r2SCAN run on hexagonal Zr6CoBi2 (11-20) surface (space group P-62m, hexagonal), no spin finished: E_surf = 1.36 J/m^2
r2SCAN run on kagome Fe3Sn2 finished: formation energy E_f of the most favorable swap defect between two different elements = 2.15 eV
r2SCAN+rVV10 run on orthorhombic Cs2ZrO3 (110) surface (space group Cmcm, orthorhombic) finished: CBM depth below vacuum (semi-local functional) = -0.94 eV, semi-local DFT ionization potential (IP) = 3.47 eV
HSE06+D3 run on triclinic SrCaAl2Si2N6 (space group P1, triclinic) finished: calculated bandgap energy = 4.66 eV
the study of a defect (r2SCAN+rVV10, against HSE06's band edges, with one trapped carrier's self-interaction removed) run on dehydroxylated pyrophyllite (Al2Si4O11) (space group P-1), As on Si's site finished: formation energy of the defect with the Fermi level at mid-gap, under growth conditions that favour it = 1.54 eV
r2SCAN run on orthorhombic Sc3PN (130) surface (space group Cmcm, orthorhombic) finished: E_surf = 1.14 J/m^2
HSE06 run on rock-salt ScN (space group Fm-3m, cubic) finished: magnetic moment = 0.00 μB per atom
r2SCAN run on orthorhombic Lu2PdO4 (space group Cmce, orthorhombic) finished: mass density = 9.76 g/cc, E_hull (compound itself excluded from the hull) = 36 meV per atom, crystal binding energy relative to isolated atoms = 6.29 eV/atom
r2SCAN+U run on triclinic Nd8NiGa7O24 (space group P-1, triclinic) finished: mass density = 7.50 g/cc
HSE06 run on ferberite (FeWO4) finished: calculated smallest valence-to-conduction band separation at the same k-point = 2.36 eV, mass density = 7.52 g/cc, E_hull (compound itself excluded from the hull) = -67 meV per atom; vs measured: density 7.5 g/cm³
r2SCAN run on tetragonal Ag4Cd8Pb (space group I4/mmm, tetragonal) finished: bulk modulus B0 = 71 GPa
r2SCAN+rVV10 run on AuIn24As7Se24 (space group P1) finished: E_form = -0.53 eV/atom
r2SCAN run on orthorhombic LaMnGe2 (space group Cmcm, orthorhombic) finished: E_form = -0.68 eV/atom
r2SCAN run on tetragonal ThSnPo (space group P4/nmm, tetragonal), elements: metals finished: formation energy E_f of the most favorable swap defect between two different elements = 1.48 eV
r2SCAN run on orthorhombic Li4Tb3Sn4 (011) surface (space group Immm, orthorhombic) (remark: on (011), with the saddle 0.05 eV below the gas) finished: DFT-r2SCAN reaction barrier for NH3 dissociation starting from the free molecule and clean surface = 0.00 eV
DD-r2SCANH run on monoclinic KV3O8 (space group P21/m, monoclinic) finished: excess of the smallest direct bandgap over the fundamental bandgap at the DD-r2SCANH level = 0.16 eV
r2SCAN+rVV10 run on FeGa31Sb24As8 (space group Cm) finished: maximum local moment m_max = 3.38 μB, spontaneous magnetization = 0.00 T, energy by which FM order is favored over the best competing order = -19 meV per magnetic atom
r2SCAN run on monoclinic Zr5N2 (310) surface (space group C2/c, monoclinic) finished: WF = 3.46 eV
r2SCAN run on hexagonal Hf36NiSi17C18 (space group P-6m2, hexagonal) finished: E_form = -0.83 eV/atom
r2SCAN run on Mn8Si (space group Fmm2) finished: G-modulus = 58 GPa, Young's modulus E = 141 GPa
r2SCAN run on orthorhombic Co5Ni7 (061) surface (space group Cmmm, orthorhombic) finished: WF = 4.98 eV
r2SCAN run on monoclinic Hg2W2O7 (space group P2/c, monoclinic) finished: mass density = 8.78 g/cc, E_hull (compound itself excluded from the hull) = 0 meV per atom, crystal binding energy relative to isolated atoms = 5.13 eV/atom
HSE06 run on cubic Mg3NiO4 (space group Pm-3m, cubic) finished: calculated smallest valence-to-conduction band separation at the same k-point = 5.49 eV
r2SCAN run on orthorhombic NaYIrO4 (space group Pnma, orthorhombic) finished: G-modulus = 68 GPa, Young's modulus E = 179 GPa